DFT results

PET-MAD-S 1.6 (machine-learned potential) predicts that tetragonal WSi2 (I4/mmm) (-2.4% biaxial strain in the (001) plane) has a lowest optical phonon at the zone centre (negative if imaginary) of 307.6 cm⁻¹. When HgS (P3221) is measured, the electronic permittivity is 7.9 (α, along c) and the refractive index is 2.854 (cinnabar, at 589 nm). PBE predicts that mercury(II) sulfide (P3<sub>2</sub>21) has a lowest optical phonon at the zone centre (negative if imaginary) of 33.89 cm⁻¹, a mean electronic relative permittivity of 6.340 and a long-wavelength refractive index (mean over directions) of 2.518. r2SCAN predicts that Y<sub>4</sub>Bi<sub>3</sub>Sb (Pm-3m) (+3% shear deformation between [110] and [001]) has a lowest optical phonon at the zone centre (negative if imaginary) of 52.06 cm⁻¹. PET-OMat-S (machine-learned potential) predicts that ordered Ga<sub>0.5</sub>Al<sub>0.5</sub>As (R3m) (in the unit cell of GaAlP<sub>2</sub>) has a lowest optical phonon at the zone centre (negative if imaginary) of 42.58 cm⁻¹. PBEsol predicts that HgZn<sub>2</sub>SeTe<sub>2</sub> (P3m1) (at a pressure of 2 GPa) has a lowest optical phonon at the zone centre (negative if imaginary) of 18.09 cm⁻¹. PBE+D3(BJ) predicts that In2SeS (P-6m2) (+3% biaxial strain in the (0001) plane, other dimensions held) has a lowest optical phonon at the zone centre (negative if imaginary) of 17.52 cm⁻¹. PET-MAD-S 1.6 (machine-learned potential) predicts that ordered In<sub>0.5</sub>Ga<sub>0.25</sub>Al<sub>0.25</sub>N (P2<sub>1</sub>) (+4.5% shear deformation between [100] and [010]) has a lowest optical phonon at the zone centre (negative if imaginary) of 103.6 cm⁻¹. CHGNet 0.3.0 (machine-learned potential) gives CuAu-type NaBi (at a pressure of 0.5 GPa) a lowest optical phonon at the zone centre (negative if imaginary) of 72.93 cm⁻¹. PET-OMat-S+D3(BJ) (machine-learned potential) predicts that ordered AsSbS<sub>1.5</sub>Te<sub>1.5</sub> (Cm) has a lowest optical phonon at the zone centre (negative if imaginary) of -78.50 cm⁻¹. LDA gives Al<sub>2</sub>AsN (P4/mmm) (-3% axial strain in the [100] direction) a lowest optical phonon at the zone centre (negative if imaginary) of -334.0 cm⁻¹. CHGNet 0.3.0 (machine-learned potential) gives a 2D form of zirconium chloronitride (+1.2% in-plane biaxial strain) a lowest optical phonon at the zone centre (negative if imaginary) of 42.33 cm⁻¹. GFN1-xTB (tight binding) gives β-copper monochloride (-2% axial strain in the [1-100] direction) a lowest optical phonon at the zone centre (negative if imaginary) of 50.55 cm⁻¹.